First-principles data

With r2SCAN on HSE06 geometries, we obtain for the vacancy–tin complex (VSi–SnSi) in diamond cubic Si in Fd-3m (charge 0, spin 1, about D3d symmetry, nucleus: Si with 3 Si at 2.35 to 2.40 Å and 1 Sn at 2.86 Å, with the most spin, mean of 6 alike) (remark: the ground state is unsure; the isotropic part lacks core polarization) an isotropic ²⁹Si hyperfine coupling a of -75.1 MHz and an axial ²⁹Si hyperfine coupling b (A∥ = a + 2b) of -10.6 MHz.
Calculations on cobalt on the silicon site (CoSi) in 4H-SiC (4H polytype, charge -2, spin 3/2, on the hexagonal site of Si, about C3v symmetry, nucleus: Si with 4 C at 1.83 to 1.90 Å, 3.07 Å from the atom with the most spin, mean of 3 alike) with DD-PBE0 on HSE06 geometries (remark: the isotropic part lacks core polarization) yield an isotropic ²⁹Si hyperfine coupling a of -2.62 MHz and an axial ²⁹Si hyperfine coupling b (A∥ = a + 2b) of -0.37 MHz.